## solid C4H10BCl3O (SMILES CC[O+](CC)[B-](Cl)(Cl)Cl), molecular crystal, space group Pbcn, 8 formula units per primitive cell
rev-vdW-DF2 results
remark: this method missed its lab check on differences between like compounds
Δ_subE_ZPE: -2.6 kJ/mol

## sublimation Al2(C11H23NO3)2(Me)2(s) → Al2(C11H23NO3)2(Me)2(g) (C11H23NO3 has SMILES COCCN(CC(C)(C)[O-])CC(C)(C)[O-]), molecular crystal, SG P-1, 1 f.u./primitive cell
rev-vdW-DF2 results
remark: this method missed its lab check on differences between like compounds
Δ_subE_ZPE: -7.7 kJ/mol

## sublimation 1/2 Al2(C8H15N2)2(Et)4(s) → AlC12H25N2(g) (C8H15N2 has SMILES CCC(C)N=C1CCC[N-]1), P21/c molecular crystal with 2 formula units in the primitive unit cell
rev-vdW-DF2 results
remark: this method missed its lab check on differences between like compounds
Δ_subE_ZPE: -7.0 kJ/mol

## solid Cr(C10H10)(CO)3 (C10H10 has SMILES CC1=Cc2ccccc2C1), molecular crystal, P212121, Z = 4 (primitive cell)
rev-vdW-DF2 results
remark: this method missed its lab check on differences between like compounds
Δ_subE_ZPE: -4.0 kJ/mol

## solid Cr(C10H12O2)(CO)3 (C10H12O2 has SMILES CC1(c2ccccc2)OCCO1), P-1 molecular crystal with 2 formula units in the primitive unit cell
rev-vdW-DF2 results
remark: this method missed its lab check on differences between like compounds
Δ_subE_ZPE: -5.2 kJ/mol

## solid Mn(C14H23)2 (C14H23 has SMILES CC(C)c1cc(C(C)C)c(C(C)C)[cH-]1), molecular crystal, space group P-1, 1 formula unit per primitive cell
rev-vdW-DF2 results
remark: this method missed its lab check on differences between like compounds
Δ_subE_ZPE: -3.1 kJ/mol

## solid Fe(C9H10BN6)2 (C9H10BN6 has SMILES c1cnn([BH-](n2cccn2)n2cccn2)c1), P42/ncm molecular crystal with 4 formula units in the primitive unit cell
rev-vdW-DF2 results
remark: this method missed its lab check on differences between like compounds
Δ_subE_ZPE: -2.0 kJ/mol

## solid Pb(C6H12NS2)2 (C6H12NS2 has SMILES CCN(C(=S)[S-])C(C)C), C2/c molecular crystal with 2 formula units in the primitive unit cell
rev-vdW-DF2 results
remark: this method missed its lab check on differences between like compounds
Δ_subE_ZPE: -1.3 kJ/mol